With r2SCAN, we obtain for tetragonal Co2Be9Si [P-4m2, tetragonal] a total magnetic moment per atom of 0.00 μB per atom.
Calculations on rhombohedral ScAlF6 [R-3, rhombohedral] with r2SCAN yield a bulk modulus B0 of 23 GPa.
Calculations on wurtzite magnesium telluride [P63mc, hexagonal] with DD-r2SCANH with spin-orbit coupling yield a DD-r²SCANH direct–fundamental gap difference Eg,dir − Eg of 0.00 eV.
Calculations on monoclinic MnCu7 [C2/m, monoclinic] with r2SCAN yield a volumetric mass density of 8.76 g/cm³, an energy above the convex hull of competing phases of 12 meV per atom, a cohesive energy Ec of 3.82 eV/atom and a total density of states (TDOS) at EF of 0.34 per eV per atom.
With Boltzmann equation in r2SCAN+rVV10, we obtain for tetragonal Ba2AuP [I41/amd, tetragonal] a relative coherence contribution to the lattice thermal conductivity at room temperature (BTE, r2SCAN) of 7.69 %, a ratio of κL in the most conductive direction to that in the least conductive at room temperature (Boltzmann transport, r²SCAN) of 2.03, a lattice contribution to the thermal conductivity along the least conducting axis at room temperature, calculated by solving the BTE with the r²SCAN functional of 0.95 W/mK, a mean relative phonon linewidth at room temperature (BTE, r2SCAN) of 3.66 % and an average lattice thermal conductivity at room temperature from the Boltzmann transport equation with r2SCAN of 1.60 W/mK.
With strained cells' levels (r2SCAN, without spin-orbit coupling), we obtain for monoclinic Se5S [C2, monoclinic] (temperature: 600, bands: hse06, carriers: holes, doping: 19) a hole deformation potential Ξh of 2.0 eV.
With HSE06, we obtain for Cs2SeO4 [Pnma] a theoretical minimum vertical gap between the valence and conduction bands of 6.04 eV, a theoretical fundamental gap including spin–orbit effects of 6.04 eV, a volumetric mass density of 4.30 g/cm³ and an energy above the convex hull of competing phases of -189 meV per atom. As measured, it has a density of 4.45 g/cm³.
With r2SCANh, we obtain for Ti2PoO6 [Pnma] (remark: without LO-TO splitting) a highest-frequency Γ mode without LO–TO splitting of 869 cm⁻¹.
Calculations on LiMg2GaTe4 [I-42m] with r2SCAN yield a bulk modulus B0 of 33 GPa.
With r2SCAN+rVV10, we obtain for the orthorhombic KLi2Al3AsP3 (001) surface [Imm2, orthorhombic] a surface energy of 0.44 J/m².
Calculations on rhombohedral Ba3Ag2 [R-3, rhombohedral] with r2SCAN+rVV10 (remark: the magnetic order is undecided) yield a largest site-resolved magnetic moment of 0.04 μ_B, a net magnetization of 0.02 T and a magnitude of the spin polarisation of the Fermi-level density of states of 9 %.
With r2SCAN, we obtain for rhombohedral La2Ti4O11 [R-3c, rhombohedral] a total magnetic moment per atom of 0.00 μB per atom.
With r2SCAN+U, we obtain for orthorhombic GaV3O6F2 [Pmm2, orthorhombic] a G-modulus of 93 GPa and a Young modulus of 237 GPa.
Calculations on monoclinic CoNiP6 [C2/m, monoclinic] with r2SCAN yield a bulk modulus B0 of 142 GPa.
Calculations on monoclinic BaAcScZrO6 [C2/m, monoclinic] with LDA yield a formation energy from the elements of -3.75 eV/atom.
Calculations on Be2TeSe [Pna21] with HSE06 yield an average volume per atom of 19.6 Å³ per atom.
With r2SCAN, we obtain for Mg5Hf7Zr2N14 [C2/m] an average volume per atom of 11.3 Å³ per atom.
Calculations on BaMgZnGa2N4 [P2/m] with LDA yield a formation energy from the elements of -0.76 eV/atom.
With HSE06, we obtain for monoclinic PbSnGe2Te4 [Cm, monoclinic] a total magnetic moment per atom of 0.00 μB per atom.
Calculations on hexagonal lanthanum oxide with HSE06 yield a theoretical minimum vertical gap between the valence and conduction bands of 5.42 eV and a theoretical fundamental gap including spin–orbit effects of 5.27 eV. Experiment gives La2O3 (P-3m1) a band gap of 6.0 eV (indirect, approximate). Experiment gives La2O3 (C-form, Ia-3) an optical gap of 5.6 eV (film, onset of strong absorption, UV absorption edge).
With r2SCAN, we obtain for Sr4TiNb3O12 [P4/mmm] a minimum plasma frequency over polarization directions of 3.71 eV, an intermediate-to-maximum principal plasma frequency ratio of 1, a solar absorptance of a flat surface of 43 %, a visible light transmission (VLT) at 10 nm film thickness of 98 %, a plasmonic quality factor −ε1/ε2 at 633 nm of 1.29 and an optical reflectivity at a wavelength of 633 nm of 55 %.
With r2SCAN, we obtain for rhombohedral Mn4Co8Ga3Si [R-3m, rhombohedral] a bulk modulus B0 of 205 GPa.
With r2SCAN, we obtain for orthorhombic VBO4 [C2221, orthorhombic] a volumetric mass density of 2.55 g/cm³, an energy above the convex hull of competing phases of 20 meV per atom and a cohesive energy Ec of 6.16 eV/atom.
With HSE06, we obtain for cubic LiWRuRh [F-43m, cubic] a formation energy from the elements of -0.26 eV/atom.
With r2SCAN, we obtain for rhombohedral MnNi4Al2Ge [R-3m, rhombohedral] a G-modulus of 55 GPa and a Young modulus of 149 GPa.
Calculations on monoclinic ScGeSbTe4 [P21/m, monoclinic] with HSE06 yield a theoretical minimum vertical gap between the valence and conduction bands of 0.89 eV.
Calculations on Nb5Si3 [I4/mcm] with r2SCAN yield an increase in Raman shift of the highest-energy Raman-allowed mode under a linear compression of 1% of 20.1 cm⁻¹.
Calculations on ZnTa2O6 [P42212] with r2SCANh yield a static dielectric constant ε0 of 67.3. In experiments on ZnTa2O6 (Pbcn), the static permittivity is 38 (ceramic, 298 K).
With r2SCAN, we obtain for CdSi7P2 [I-4m2] (carriers: holes, per-atom: 0.1) a superconducting Tc at 0.1 holes/atom (r2SCAN) of 0.0 K, a r2SCAN superconducting transition temperature from anisotropic theory with 0.1 holes per atom of 0.0 K, a r2SCAN electron-phonon coupling constant λ at a doping of 0.1 holes per atom of 0.14 and an ω_log (r2SCAN, 0.1 holes/atom) of 20.8 meV.
With r2SCANh, we obtain for RbAu3Ga4S8 [Pbam] an average volume per atom of 24.9 Å³ per atom.
With r2SCAN, we obtain for monoclinic YThB5 [Pc, monoclinic] a volumetric mass density of 6.77 g/cm³, a cohesive energy Ec of 6.46 eV/atom and a total density of states (TDOS) at EF of 0.29 per eV per atom.
Calculations on the cubic Sn4Bi3 (310) surface [I-43d, cubic] with r2SCAN+rVV10 yield a surface energy of 0.44 J/m².